{"compound": "the reaction IrO(CH2CHCH2)* → Ir(CH2CHCH2)* + O* on Ir(111)", "method": "rev-vdW-DF2", "remark": "this method puts whole depositions too far uphill", "reaction energy (each species adsorbed separately) [eV]": -0.18}
{"compound": "elementary step BH3* + F* → BH2* + HF* on Rh(111)", "method": "optB88-vdW//rev-vdW-DF2", "remark": "not checked against measurements", "reaction energy (each species adsorbed separately) [eV]": 0.07}
{"compound": "CH2N* dissociation to HCN* + H* at the (111) surface of molybdenum", "method": "r2SCAN+rVV10//rev-vdW-DF2", "remark": "not checked against measurements", "reaction energy (each species adsorbed separately) [eV]": -0.58}
{"compound": "SiBrI3(ads) → SiI3(ads) + Br(ads) on Si-terminated C54-phase TiSi2(111)", "method": "rev-vdW-DF2", "remark": "not checked against measurements", "reaction energy (each species adsorbed separately) [eV]": -1.12}
{"compound": "surface site with coordination number 5 on α-AlF3(01-12)", "system": "ligand transfer F* + SnCl4 → Cl* + SnFCl3, which hands Cl to a top Al atom (originally bonded to 5 F), 1.92 nm² cell", "method": "r2SCAN+rVV10", "remark": "not checked against measurements; the ligand ends on another atom", "reaction energy (from the separated reactants to the separated products) [eV]": 0.68}
{"compound": "elementary step RuOF4* + B* → RuOF3* + BF* on Ru(0001)", "method": "rev-vdW-DF2", "remark": "this method puts whole depositions too far uphill", "reaction energy (each species adsorbed separately) [eV]": -1.75}
{"compound": "elementary step cyclo-CH(SiH3)CHCHCHCH* → (Cp)* + SiH3* on the Si termination of IrSi(011) (cell axes b < a < c)", "method": "optB88-vdW//rev-vdW-DF2", "remark": "not checked against measurements", "reaction energy (each species adsorbed separately) [eV]": -0.73}
{"compound": "the reaction Ni(cyclo[CCHCHCHCH])* → Ni* + cyclo[CCHCHCHCH]* on Ni(111)", "method": "optB88-vdW//rev-vdW-DF2", "remark": "this method puts whole depositions too far uphill", "reaction energy (each species adsorbed separately) [eV]": 0.77}